First-principles data

## step Rh(1,5-COD)(Cp)* + O* ⟶ Rh(cyclo[CH2CH2CHCHCH2CHCHCH])(Cp)* + OH* on the (100) surface of Rh, cod: 1,5-cyclooctadiene
harmonic transition-state theory on optB88-vdW//rev-vdW-DF2 results
remark: the same calculation in rev-vdW-DF2 missed its lab check on barriers; a lower path, on which other bonds change too, may exist
log10 of the forward rate constant in s⁻¹ (200 °C, per site at unit coverages): -2.0
log10 of the forward rate constant in s⁻¹ (300 °C, per site at unit coverages): 0.6
log10 of the forward rate constant in s⁻¹ (400 °C, per site at unit coverages): 2.4

## cubic Sc2O3 (Ia-3), Al on Sc's site next to a vacancy of O, in its lowest form at each charge
DD-r2SCAN results
remark: the supercell may bias an open shell's anisotropy; not checked against measurements
slope of the formation energy with tensile biaxial strain in the (001) plane (charge +1, Fermi level at the valence band top, minimum over orientations): 68 meV/%
slope of the formation energy with tensile biaxial strain in the (001) plane (charge +1, Fermi level at the valence band top, maximum over orientations): 120 meV/%
slope of the formation energy with tensile strain under uniaxial stress along [110] (charge +1, Fermi level at the valence band top, minimum over orientations): 17 meV/%
slope of the formation energy with tensile strain under uniaxial stress along [110] (charge +1, Fermi level at the valence band top, maximum over orientations): 69 meV/%

## near-interface V_N–H complex for h-BN on single-layer WSe2, 1.9 Å into the h-BN from interface 1
HSE06+D3(BJ) results
remark: one site in one model; includes a wider rearrangement of the stack; its depth differs with its charge; not checked against measurements
binding energy (positive if bound) relative to a free H atom (charge +1 before and after): 1.66 eV
binding energy (positive if bound) relative to a free H atom (charge 0 before and after): 3.97 eV
binding energy (positive if bound) relative to a free H atom (Fermi level at the VBM of monolayer WSe2): 2.30 eV
binding energy (positive if bound) relative to a free H atom (Fermi level at mid-gap of monolayer WSe2): 3.17 eV
binding energy (positive if bound) relative to a free H atom (Fermi level at the CBM of monolayer WSe2): 3.97 eV

## ZnSe (F-43m) at a substitutional In doping level of 3.4×10²⁰ cm⁻³ (Zn-site dopant fraction x = 1.56%), periodic dopants in charge state q = 0, undoped lattice parameters from r2SCAN, w/o SOC
r2SCAN results
remark: the same calculation in HSE06 missed its lab check
computed change in the band gap on doping (between the host-like band edges): -0.067 eV